First-principles data

cubic Mg2Sc6N (Fm-3m, no. 225) by PBEsol (remark: without LO-TO splitting) → highest zone-center phonon frequency 415 cm-1
rhombohedral CaCuF6 (R-3, no. 148) by r2SCAN → spin polarisation near the Fermi level 100 %, largest spin moment on one atom 0.629 μB
hexagonal In2TeSe (P-6m2, no. 187) by MACE-MPA-0+D3(BJ) (machine-learned potential) → volume 32.4 Å³/atom
orthorhombic MgHg3Se3Te (Pmm2, no. 25) by PBEsol → density of states within about 0.2 eV of the Fermi level 0.412 states/eV per atom
rhombohedral Mg4Rh2PtAu (R-3m, no. 166), under biaxial strain of +1% in the (0001) plane by PBEsol → volume 15.4 Å³/atom
hexagonal Mo3Rh2Ni (P-6m2, no. 187) by PBEsol → elastic constant C33 487.3 GPa, elastic constant C44 122.2 GPa, Poisson's ratio (Hill average) 0.351, longitudinal speed of sound in a polycrystal 5.996 km/s, transverse speed of sound in a polycrystal 2.870 km/s, elastic Debye temperature 399.8 K
tetragonal carbon diselenide (P4_2/mnm, no. 136), pressurized to 3 GPa by HSE06+D3 → volume 24.8 Å³/atom
monoclinic Zr5Se3S (Cm, no. 8) by LDA (remark: doubtful: it includes the strain energy of another functional's geometry) → formation energy -1.33 eV/atom
triclinic C6H5ClN2 (P-1, no. 2) by LDA (remark: doubtful: it includes the strain energy of another functional's geometry) → formation energy -0.08 eV/atom
trigonal Ga7AlTeSe7 (P3m1, no. 156) by r2SCAN (remark: doubtful: it includes the strain energy of another functional's geometry) → formation energy -0.67 eV/atom
rhombohedral GaBiSe2 (R-3m, no. 166) by LDA (remark: without LO-TO splitting) → highest zone-center phonon frequency 142 cm-1
monoclinic H8Mn3P2O12 (P2_1/c, no. 14) by HSE06 (remark: not the ground state) → density 2.998 g/cm³, mean distance to the nearest neighbour 1.343 Å, lattice constant a 9.405 Å, lattice constant b 4.754 Å, lattice constant c 10.73 Å, β of the conventional cell 99.72 °; vs measured: density 2.96 g/cm³ (metaswitzerite, calculated from X-ray cell)
MoZrSe3Te (Pm) by MS-B86bl → density of states within about 0.2 eV of the Fermi level 0.626 states/eV per atom
Fe4Al3 (I4/mmm) by EAM (force field) (remark: doubtful: it relaxed to a cell whose proportions differ from the given one's by over 8%) → volume 13.3 Å³/atom
Sr2HfH8 (C2/m) by PBEsol → calculated band gap 0.00 eV
monoclinic calcium disulfide (C2/c, no. 15) by B3PW91 → calculated band gap 2.75 eV
orthorhombic RuCoCu2Al2 (Fmm2, no. 42) by PBEsol → density of states within about 0.2 eV of the Fermi level 0.863 states/eV per atom, spin polarisation near the Fermi level -3.18 %, largest spin moment on one atom 1.165 μB
hexagonal BaSc2Al2O7 (P6_3/m, no. 176), pressurized to 4.5 GPa by MACE-MPA-0 (machine-learned potential) → bulk modulus 143 GPa
Sc2Rh4SnGe (P4/nmm) by PET-OMat-S (machine-learned potential) → lowest optical phonon at the zone centre (negative if imaginary) 62.18 cm⁻¹
tetragonal TiW3Co8 (P-4m2, no. 115) by SevenNet-l3i5 (machine-learned potential) (remark: without LO-TO splitting) → highest zone-center phonon frequency 372 cm-1
monoclinic Ga2SiSe (Cm, no. 8) by r2SCAN → energy relative to the I-42d order 62.09 meV/atom
tetragonal Al3Cu4 (I4/mmm, no. 139) by r2SCAN → volume 12.8 Å³/atom
tetragonal NaAgZnSnS4 (I-4, no. 82), under biaxial strain of +3% in the (100) plane by r2SCAN → energy relative to the unstrained cell 5.478 meV/atom, mean in-plane stress, positive in tension 1.168 GPa
orthorhombic VCoGe (Pnma, no. 62), -2.4% equibiaxial strain in (001), other strain components zero by r2SCAN → mean distance to the nearest neighbour 2.335 Å, shortest distance from Co to its first shell of neighbours 2.261 Å, longest distance from Co to its first shell of neighbours 2.846 Å